Task: estimate the evGW0 from r²SCAN result for Hf3ZrO8 in P1.
Answer: minimum direct band gap (evGW0) 6.73 eV

Q: What does DFT-r2SCAN give for Pd8Au2Al in C2/m?
A: The shear modulus μ is 44 GPa and the Young's modulus is 122 GPa.